{"formula": "In3PTe3", "sg": "Pmn21", "xc": "r2SCAN+rVV10", "electron mass (along a) [m_e]": 0.082, "electron mass (along c) [m_e]": 0.13, "electron mass (along b) [m_e]": 0.13}
{"formula": "SrCa2MnBr8", "sg": "P2/m", "xc": "r2SCAN+U+rVV10 shifted to the HSE06 gap", "onset of direct absorption at 1 per μm [eV]": 5.39, "calculated onset above band gap [eV]": 0.24, "onset of direct absorption at 10 per μm [eV]": 5.71, "direct absorption at 589 nm [per μm]": 0.00, "efficiency of an ideal solar cell 0.5 μm thick by direct absorption [%]": 0.0}
{"formula": "orthorhombic Ga3La3Zn2", "sg": "Cmcm", "xc": "r²SCAN", "absorption of a small sphere in water (400 to 700 nm) [μm²/μm³]": 14, "absorption of a small sphere in water (700 to 1350 nm) [μm²/μm³]": 4.2}
{"formula": "tetragonal MgO6TaV", "sg": "P42nm", "xc": "r²SCAN", "formation energy [eV/atom]": -2.82}
{"formula": "C10H11Cl5N2Re", "sg": "P21/m", "xc": "r2SCAN+rVV10", "nearest neighbours (N–H) [Å]": 1.02, "nearest neighbours (H–C) [Å]": 1.08, "nearest neighbours (N–C) [Å]": 1.34, "nearest neighbours (N–Re) [Å]": 2.14, "nearest neighbours (Re–Cl) [Å]": 2.35}
{"formula": "Mn3O4", "sg": "Pbcm", "xc": "r2SCAN+U", "elastic constant (C44) [GPa]": 89.5, "elastic constant (C55) [GPa]": 28.8, "elastic constant (C66) [GPa]": 61.0}
{"formula": "trigonal Cd2CsKSb2", "sg": "P-3m1", "xc": "r2SCAN+rVV10", "energy above hull [meV/atom]": 21, "cohesive energy [eV/atom]": 2.16, "density [g/cm³]": 4.86, "formation energy with spin-orbit coupling [eV/atom]": -0.507}
{"formula": "trigonal HgI6Sb2", "sg": "P-31m", "xc": "r2SCAN+rVV10", "field gradient Vzz (Sb) [×10²¹ V/m²]": 0.66, "field gradient's asymmetry (Sb)": 0.04, "quadrupole coupling size (Sb) [MHz]": 8.64, "highest NQR line (Sb) [MHz]": 2.59, "field gradient Vzz (I) [×10²¹ V/m²]": -45.0, "field gradient's asymmetry (I)": 0.14}
{"formula": "tetragonal Mn4Ni15Zn", "sg": "P4/mmm", "xc": "r²SCAN", "volume [Å³/atom]": 11.1}
{"formula": "ThMn2Ge2", "sg": "I4/mmm", "xc": "r²SCAN", "electrons per atom (filled shells, Th 6d)": 3.0, "band centre from the Fermi level (filled shells, Th 6d) [eV]": -2.68, "electrons per atom (filled shells, Th 5f)": 0.5, "band centre from the Fermi level (filled shells, Th 5f) [eV]": -1.79, "electrons per atom (filled shells, Mn 3d)": 5.6, "band centre from the Fermi level (filled shells, Mn 3d) [eV]": -3.10}
{"formula": "orthorhombic Al5Pt3Zr2", "sg": "Cmc21", "xc": "r²SCAN", "resistivity times mean free path along worst axis [×10⁻¹⁶ Ω m²]": 73.4}
{"formula": "orthorhombic CaCo2O4", "sg": "Cmcm", "xc": "r2SCAN+U shifted to the HSE06 gap", "refractive index at 589 nm (along a)": 2.48, "refractive index at 589 nm (along b)": 2.50, "refractive index at 589 nm (along c)": 2.87}
{"formula": "Ba2SeS6", "sg": "P-1", "xc": "r2SCAN+rVV10", "bulk over shear modulus": 2.45, "longitudinal sound speed [km/s]": 3.52, "transverse sound speed [km/s]": 1.81, "mean sound speed [km/s]": 2.03, "Debye temperature [K]": 200, "minimum lattice thermal conductivity [W/(m K)]": 0.44}
{"formula": "PaHSeCl", "sg": "R3m", "xc": "r2SCAN+rVV10", "nearest neighbours (Pa–H) [Å]": 2.25, "nearest neighbours (H–Cl) [Å]": 2.82, "nearest neighbours (Pa–Se) [Å]": 2.85}
{"formula": "PdAu", "sg": "Pmma", "xc": "r²SCAN", "resistivity times mean free path along worst axis [×10⁻¹⁶ Ω m²]": 16.1}
{"formula": "Sc2Ir4GaAl", "sg": "P4/mmm", "xc": "r²SCAN", "resistivity times mean free path along worst axis [×10⁻¹⁶ Ω m²]": 78.4}
{"formula": "trigonal Cr2Mn3Te8", "sg": "P-3m1", "xc": "r2SCAN+rVV10", "magnetisation [T]": 0.59, "spin polarisation at Fermi level [%]": 87}
{"formula": "monoclinic Ge2PdZr2", "sg": "C2/m", "xc": "r²SCAN", "interband ε2 (0.5 eV)": 57, "interband ε2 (0.75 eV)": 32, "interband ε2 (1 eV)": 25, "interband ε2 (1.25 eV)": 25, "interband ε2 (1.5 eV)": 23, "interband ε2 (2 eV)": 21}
{"formula": "LaPd2Au3", "sg": "P6/mmm", "xc": "r²SCAN", "remark": "metallic, and in good metals electrons carry most of the heat", "bulk over shear modulus": 2.92, "longitudinal sound speed [km/s]": 3.83, "transverse sound speed [km/s]": 1.86, "mean sound speed [km/s]": 2.09, "Debye temperature [K]": 229, "minimum lattice thermal conductivity [W/(m K)]": 0.57}
{"formula": "hexagonal Al12Ru4Tb3", "sg": "P63/mmc", "xc": "r²SCAN", "net moment without 4f moments [μB per formula unit]": 0.76, "magnetisation without 4f moments [T]": 0.028, "spin polarisation at Fermi level percent without 4f moments": 3}
{"formula": "La8CoNiIr2", "sg": "Cmmm", "xc": "r²SCAN", "formation energy [eV/atom]": -0.36}
{"formula": "cubic Co6Sc12Si", "sg": "Im-3", "xc": "r²SCAN", "remark": "metallic, and in good metals electrons carry most of the heat", "bulk over shear modulus": 1.89, "longitudinal sound speed [km/s]": 5.63, "transverse sound speed [km/s]": 3.14, "mean sound speed [km/s]": 3.49, "Debye temperature [K]": 393, "minimum lattice thermal conductivity [W/(m K)]": 0.95}
{"formula": "trigonal BaO6PbTe", "sg": "P312", "xc": "r²SCAN", "field gradient Vzz (Ba) [×10²¹ V/m²]": -8.80, "field gradient's asymmetry (Ba)": 0.00, "quadrupole coupling size (Ba) [MHz]": 50.2, "highest NQR line (Ba) [MHz]": 25.1, "field gradient Vzz (Pb) [×10²¹ V/m²]": 15.0, "field gradient's asymmetry (Pb)": 0.00}
{"formula": "monoclinic Ti4W", "sg": "P21/m", "xc": "r²SCAN", "states at the Fermi level [per eV per atom]": 1.23}